Computed values

According to PBEsol, wurtzite GaN with Ca on 4.17% of the cation sites and Sn on 4.17% of the cation sites (stress-free, one quasi-random Ga44Ca2Sn2N48 cell, uniform polarization reversal through the layered hexagonal structure) (remark: not checked against measurements) has an activation barrier for ferroelectric switching of 419.6 meV per formula unit, an energy difference between the reversed and initial states at fixed dopant positions of 1.9 meV per formula unit and a P_s along c (ΔP/2) of 130.0 μC/cm2.

At the optB88-vdW//rev-vdW-DF2 level, the decomposition of SiH3CH3* to SiH2CH3* + H* over silicon-terminated NiSi2(111) with preadsorbed chlorine (9.5 atoms/nm²) (1.15 nm² cell) (remark: not checked against measurements; the surface itself rearranges; the layer rearranges into a higher form than its reference, and a lower one may exist) shows a Δ_rE for separately adsorbed species of 0.67 eV.

At the RPBE//rev-vdW-DF2 level, the elementary step CoCl2* → CoCl* + Cl* on CoSi(100) (Co/Si termination) precovered with 8.5 Cl nm⁻² (1.17 nm² cell) (remark: this method puts whole depositions too far uphill; the surface itself rearranges; the layer rearranges into a higher form than its reference, and a lower one may exist; an adsorbed state may be short-lived; the products may have a lower form, or attract) shows a Δ_rE for separately adsorbed species of 0.58 eV.

At the LAK on r2SCAN geometries level, an O atom (bonded to 2 Ga and 1 Zn; 3.88 Å from the defect) at interstitial H (charge -1; as a hydroxyl; nearest metals Ga at 2.3 Å, Zn at 2.4 Å, Ga at 2.5 Å, Ga at 2.5 Å and Zn at 2.7 Å) in amorphous gallium zinc oxide with an atomic Ga:Zn ratio of 2:1 (remark: such values missed their lab check; a learned potential made the glass; metals trap two of the electrons; includes a lasting rearrangement of the glass) shows an electric quadrupole coupling constant C_Q of the O-17 nucleus of -4.96 MHz.

At the HSE06 at r2SCAN's lattice level, silicon replacing hafnium complexed with titanium replacing hafnium (Si_Hf–Ti_Hf) in ferroelectric orthorhombic HfO2 (charge -1, C1 symmetry) shows a mean Si–O distance over 3 neighbors of the defect Si atom in a 96-site cell with one k-point of 1.779 Å.

At the HSE06 level, O interstitial near the amorphous ZrO2/amorphous Al2O3 interface (5.3 Å into the amorphous ZrO2 from interface 1, bonded to 1 O + 2 Zr at charge +2, bonded to 3 Zr at charge -2) (remark: one site in one model; a metastable level; not converged with the cell's size; its depth differs with its charge; this method missed its lab check) shows a (0/-1) charge transition level above the a-ZrO2 VBM of 2.52 eV, an E_c − E(0/-1), amorphous ZrO2 of 2.54 eV, a (0/-1) charge transition level above the a-Al2O3 VBM of 2.54 eV and an E_c − E(0/-1), amorphous Al2O3 of 2.89 eV.

At the harmonic transition-state theory on rev-vdW-DF2 level, the Langmuir–Hinshelwood step cyclo[CCCH2CH2CCHCH2CH](a) + O(a) → cyclo[CCCH2CH2CCCH2CH](a) + OH(a) over Ir(100) (remark: this method missed its lab check on barriers) shows a log10 k_fwd (s⁻¹ per site, unit coverages) at 200 °C of 1.6, a log10 k_fwd (s⁻¹ per site, unit coverages) at 300 °C of 3.6, a log10 k_fwd (s⁻¹ per site, unit coverages) at 400 °C of 5.1 and a log10 k_b (s⁻¹ per site, unit coverages) at 300 °C of -1.4.

At the HSE06 level, an O vacancy near the interface of HfO2/SiO2 on Si(001) (model 2) (1.1 Å into the amorphous HfO2 from interface 3, the second interface of SiO2 with HfO2, at a site bonded to 2 Hf + 1 Si) (remark: one site in one model) shows a net spin moment of the cell at charge +1 of 1 μB, a smallest Si-Hf spacing across the vacancy for defect charge +1 of 3.18 Å and a maximum on-site spin moment from Hirshfeld partitioning, on Si, charge state +1 of 0.43 μB.

According to HISS, iron replacing hafnium (Fe_Hf) in ZrHfO4 in Pc (net spin 6 μB at charge 0 and 5 μB at charge -1) (remark: the same atoms are lower as another defect; the spin is unsure; the host also self-traps holes; such barriers missed their lab check, and real ones can be far lower) has a classical barrier for hole capture at charge state -1 (configuration-coordinate diagram) of 0.00 eV and an E_b (Marcus), hole capture, q = -1 of 0.00 eV.

At the optB88-vdW//rev-vdW-DF2 level, the reaction Ti(CH3)2Cp2* → Ti(CH3)Cp2* + CH3* on Si-terminated C54-TiSi2(111) precovered with 17.6 Ti per nm² (1.82 nm² cell) (remark: the same calculation in rev-vdW-DF2 missed its lab check on clean surfaces' barriers; the program warned about an electronic state; it may split as it lands; a lower path, on which other bonds change too, may exist; only an estimate, as no saddle converged) shows an activation energy from the adsorbed reactant of 0.45 eV.

At the HISS level, boron replacing aluminum complexed with a missing nitrogen atom (B_Al–v_N) in wurtzite AlN in P6_3mc (net spin 0 μB at charge +3 and 1 μB at charge +2) (remark: such barriers missed their lab check, and real ones can be far lower) shows a Marcus-theory energy barrier to electron capture, initial charge +3 of 2.03 eV, a classical barrier for hole capture at charge state +2 (configuration-coordinate diagram) of 0.04 eV and an E_b (Marcus), hole capture, q = +2 of 0.04 eV.

At the transition-state theory on RPBE level, one Co adatom on strained Al(111) (ε_xx = ε_yy = +1.5%) (remark: not checked against measurements; a lower route may have been missed; the adatom is metastable, as it's lower once it enters or rearranges the surface; functionals disagree on its spin; the prefactor is assumed, and may be tenfold off; only a scale, as the barrier is under 3 kT) shows an adatom-surface atom exchange rate per path at 25 °C of 5.3e+12 s⁻¹, an adatom-surface atom exchange rate per path at 100 °C of 6.9e+12 s⁻¹, an adatom-surface atom exchange rate per path at 250 °C of 1e+13 s⁻¹ and an adatom-surface atom exchange rate per path at 400 °C of 1.3e+13 s⁻¹.